Simulation summary

Q: What does PBE give for O6Pb2SnZr (space group R3m, No. 160) (-0.75% uniaxial strain along [0001])?
A: The strain energy per atom is 0.489 meV/atom and the uniaxial stress (+ tensile, − compressive) is -1.156 GPa.

Task: estimate the r2SCAN result for AgW3 (space group P2/m, No. 10).
Answer: DOS near EF (about ±0.2 eV) 0.611 states/eV per atom

Task: estimate the LDA result for GaGe2ScTe5 (space group P3m1, No. 156) (+1% biaxial strain in the (0001) plane).
Answer: DOS near EF (about ±0.2 eV) 0.414 states/eV per atom

Q: What does SevenNet-0 (machine-learned potential) give for CCdSSi (space group P3m1, No. 156)?
A: The formation enthalpy is 0.0 eV per atom.

Task: estimate the GLLB-SC result for GaInN2 (space group Cm, No. 8).
Answer: me* 0.09 mₑ

Q: What does PBEsol give for NbMo4 (space group I4/mmm) (remark: doubtful)?
A: The DOS near EF (about ±0.2 eV) is 0.886 states/eV per atom.

Task: estimate the TPSS result for InSb (indium antimonide) (space group C2/m, No. 12).
Answer: DOS near EF (about ±0.2 eV) 0.527 states/eV per atom and mean magnitude of the group velocity on the Fermi surface 11.16 10⁵ m/s

Task: estimate the PET-OMat-S (machine-learned potential) result for Cd3S2Se2Zn (space group R3m, No. 160) (+1.5% biaxial strain in the (11-20) plane).
Answer: strain energy per atom 3.136 meV/atom and mean in-plane stress σ∥ (positive = tensile) 1.254 GPa

Q: What does PET-OMAD-S (machine-learned potential) give for Ru (ruthenium) (space group Im-3m, No. 229)?
A: The ΔE vs. HCP is 650.8 meV/atom.

Task: estimate the HSE06@PBE result for MgO4SnZn2 (space group Cm, No. 8) (+3% uniaxial strain along [001]).
Answer: computed energy band gap 1.9 eV

Task: estimate the MACE-MPA-0 (machine-learned potential) result for AsCa2Rb2Sb (space group P4mm, No. 99) (+0.5% biaxial strain in the (001) plane) (remark: without LO-TO splitting).
Answer: highest-frequency Γ mode without LO–TO splitting 187 cm^-1

Q: What does HSE06 give for α-bismuth ferrite (at 4.5 GPa)?
A: The magnetization M is 0.0 μ_B/atom.
In experiments on BiFeO3 (perovskite), the saturation moment per atom is 0.01 μB (in a saturating field, 5 K, weak ferromagnetism of canted antiferromagnet, epitaxial film, SQUID magnetometry).

Task: estimate the PBE+D3(BJ) result for BiSb3SeTe5 (space group R3m, No. 160) (-2% biaxial strain in the (0001) plane).
Answer: volume 30 A^3/atom

Task: estimate the LDA result for Ge2Sc2Te5 (space group P-3m1, No. 164) (P-3m1 order with 14% unlike pairs) (remark: doubtful: it includes the strain energy of another functional's geometry).
Answer: total energy with respect to the P-3m1 configuration with 29% unlike-atom pairs -8.473 meV/atom

Task: estimate the TPSS result for GeSi3Zr4 (space group P2/m, No. 10) (remark: doubtful: it includes the strain energy of another functional's geometry).
Answer: formation enthalpy -0.6 eV per atom

Task: estimate the PBE result for La2Si2O7 (space group Fd-3m) (-1.6% uniaxial strain along [001]) (remark: without LO-TO splitting).
Answer: highest-frequency Γ mode without LO–TO splitting 653 cm^-1